Calculated properties

| Formula | System | Theory | Remark | Change in specific resistance relative to the clean grain boundary [fΩ m²] | Specific resistance [fΩ m²] | 1 − T̄ (T̄ = mean electron transmission probability) [%] | Area-normalized Landauer conductance [×10¹⁵ S/m²] |
|---|---|---|---|---|---|---|---|
| Ni at the Σ5(001) twist GB in fcc Cu | substituted for Cu, areal solute concentration 3.13 atoms/nm² | LAK + Landauer transport | the same calculation in r2SCAN missed its lab check on pure metals' clean boundaries; the solute hardly binds there; the solute's site lies off the boundary plane; may not be converged | 0.041 | 0.197 | 17.9 | 0.9067 |